We ran MACE-MPA-0 (machine-learned potential) on Y$_6$IrS$_{12}$ in R-3, no. 148 and found that its elastic stiffness constant C$_{11}$ is 65.87 GPa, its elastic stiffness constant C$_{12}$ is 53.85 GPa, its elastic stiffness constant C$_{13}$ is 47.31 GPa, its elastic stiffness constant C$_{33}$ is 67.73 GPa and its elastic stiffness constant C$_{44}$ is 6.32 GPa.
We ran r2SCAN meta-GGA on Mo$_5$Ni$_4$ in I4/mmm, no. 139 and found that its a-axis length is 8.196 Å, its unit-cell parameter c is 3.567 Å, its calculated density is 9.902 g/cc, its average nearest-neighbor distance is 2.581 Å, its min. Ni–1NN distance is 2.575 Å and its distance from Ni to its farthest first-shell neighbor is 2.771 Å.